Calculated properties

ZrVI$_6$ (space group P-31m) (under 4 GPa pressure) was studied in r²SCAN+D3(BJ) (remark: not the ground state), where its largest local magnetic moment (spin contribution) equals 2.579 μ_B.